Simulation summary

| Compound | System | Theory | Remark | log10 k∞ at 100 °C (upper limit, k∞ in cm³ molecule⁻¹ s⁻¹) | log10 k∞ at 200 °C (upper limit, k∞ in cm³ molecule⁻¹ s⁻¹) | log10 k∞ at 300 °C (upper limit, k∞ in cm³ molecule⁻¹ s⁻¹) | log10 k∞ at 400 °C (upper limit, k∞ in cm³ molecule⁻¹ s⁻¹) |
|---|---|---|---|---|---|---|---|
| gas-phase protolysis Co(tmeda)Cl2 + (CH3)3CNH2 → Co((CH3)3CNH)(tmeda)Cl + HCl | tmeda: tetramethylethylenediamine | collision-limit rate theory on PW6B95-D3(BJ)//ωB97X-D3(BJ) | the same calculation in ωB97M-V missed its lab check on rates; no saddle was found, and the real rate may be far lower | -29.1 | -25.3 | -22.8 | -21.1 |
| YCl3 + SiHCl3 → Y(SiCl3)Cl2 + HCl (silylation, gas phase) | - | collision-limit rate theory on PW6B95-D3(BJ)//ωB97X-D3(BJ) | not checked against measurements; no saddle was found, and the real rate may be far lower; a species has a lower isomer; an atom bridges the metal and another atom in the product | -29.6 | -25.5 | -22.8 | -20.8 |
| gas-phase protolysis Co(tmeda)Cl2 + H2O2 → Co(tmeda)(OOH)Cl + HCl | tmeda: tetramethylethylenediamine | collision-limit rate theory on ωB97M-V//ωB97X-D3(BJ) | this method missed its lab check on rates; no saddle was found, and the real rate may be far lower | -19.8 | -17.7 | -16.3 | -15.3 |
| gas-phase ligand-exchange reaction W(CH3)Cl4 + Al(CH3)3 → W(CH3)2Cl3 + Al(CH3)2Cl | - | collision theory for hard spheres 5 Å across | not checked against measurements; no saddle was found, and the real rate may be far lower | -9.5 | -9.5 | -9.5 | -9.4 |
| gas-phase proton-transfer reaction Ti(NH2)3Br + NH3 → Ti(NH2)4 + HBr | - | collision-limit rate theory on PW6B95-D3(BJ)//ωB97X-D3(BJ) | the same calculation in ωB97M-V missed its lab check on rates; no saddle was found, and the real rate may be far lower | -24.1 | -20.9 | -18.7 | -17.2 |
| gas-phase ligand-exchange reaction TiHF3 + AlH3 → TiH2F2 + AlH2F | - | collision-limit rate theory on CCSD(T)//ωB97X-D3(BJ) | not checked against measurements; no saddle was found, and the real rate may be far lower; one step's saddle wasn't found in DFT | -12.2 | -11.4 | -10.8 | -10.5 |
| gas-phase ligand-exchange reaction Ga(C2H5)2F + Zn(C2H5)2 → Ga(C2H5)3 + Zn(C2H5)F | - | collision-limit rate theory on ωB97M-V//ωB97X-D3(BJ) | not checked against measurements; no saddle was found, and the real rate may be far lower | -12.0 | -11.5 | -11.2 | -11.0 |
| the gas-phase ligand exchange VOCl3 + AlH(CH3)2 → VH(O)Cl2 + Al(CH3)2Cl | - | collision theory for hard spheres 5 Å across | not checked against measurements; no saddle was found, and the real rate may be far lower | -9.5 | -9.4 | -9.4 | -9.3 |
| gas-phase proton-transfer reaction In(CH3O)F2 + CH3OH → In(CH3O)2F + HF | - | collision-limit rate theory on PBE0-D3(BJ)//ωB97X-D3(BJ) | the same calculation in ωB97M-V missed its lab check on rates; no saddle was found, and the real rate may be far lower | -14.3 | -13.5 | -13.0 | -12.7 |
| gas-phase ligand-exchange reaction WCl5 + Ga(CH3)3 → W(CH3)Cl4 + Ga(CH3)2Cl | - | collision theory for hard spheres 5 Å across | not checked against measurements; no saddle was found, and the real rate may be far lower | -9.6 | -9.6 | -9.5 | -9.5 |
| gas-phase proton-transfer reaction Zr(NH2)F3 + NH3 → Zr(NH2)2F2 + HF | - | collision-limit rate theory on PW6B95-D3(BJ)//ωB97X-D3(BJ) | the same calculation in ωB97M-V missed its lab check on rates; no saddle was found, and the real rate may be far lower | -25.4 | -22.0 | -19.7 | -18.0 |
| gas-phase ligand-exchange reaction HfI4 + Ga(CH3)3 → Hf(CH3)I3 + Ga(CH3)2I | - | collision-limit rate theory on PW6B95-D3(BJ)//ωB97X-D3(BJ) | not checked against measurements; no saddle was found, and the real rate may be far lower | -10.9 | -10.3 | -9.9 | -9.7 |